Computed values

Calculations on Cs2GeCS in P-6m2, #187 with PBEsol yield a lattice constant a of 3.572 Å, a lattice constant c of 11.93 Å, a density of 4.821 g/cm³, a mean distance to the nearest neighbour of 2.682 Å and a shortest distance between two atoms of 2.062 Å.
Calculations on a sheet of Pt2Hf2Se7S with PBEsol (remark: doubtful) yield an ionization energy of 5.33 eV.
With LDA, we obtain for beta-gallia (remark: doubtful: it includes the strain energy of another functional's geometry) a formation energy of -2.13 eV/atom. In experiments on it, the formation enthalpy is -1080 kJ/mol (298 K).
Calculations on Sc2AlGaO6 in R3 with PBEsol yield a volume of 10.2 Å³/atom.
Calculations on the (110) surface of FeCo2Pd in P4mm (7.5 Å film) with EAM (force field) yield a surface energy of 1.84 J/m2.
With revPBE+D3(BJ), we obtain for germanium on the nitrogen site (site 2 of 2) in beta-tritin tetranitride in P63/m, #176 (site fraction 1/16) (remark: doubtful) a net spin moment of the cell of 0.333 μB and a largest spin moment on one atom of 0.053 μB.
Calculations on a neutral carbon interstitial defect in C16 NiZr2 in I4/mcm, #140 (24-atom supercell, Ni-rich conditions) with r²SCAN (remark: doubtful: it includes the strain energy of another functional's geometry) yield a formation energy of 0.01 eV.
With SCAN, we obtain for zirconium on the tantalum site in VTaO5 in Pnma, #62 (site fraction 1/4) a calculated widest gap near the Fermi level of 2.254 eV and a calculated gap between filled and empty levels of 0.000 eV.
Calculations on AlIn2P2As in Cm, #8 with PET-OMAD-S (machine-learned potential) yield a shear modulus (Hill average) of 31.31 GPa, a Young's modulus (Hill average) of 80.98 GPa and a highest zone-centre vibration of the computed cell of 406.0 cm⁻¹.
With PBEsol, we obtain for a (010)-oriented CuSrBaO3 surface in Imm2, #44 (4.0 Å thick layer) a density of states within about 0.2 eV of the Fermi level of 0.745 states/eV per atom.
Calculations on SnCSi4 in Cm, #8 with LAK yield a calculated band gap of 0.00 eV.
With PBEsol, we obtain for a (11-20)-oriented BeGePAs surface in R3m, #160 (3.8 Å thick layer) an ionization energy of 5.56 eV.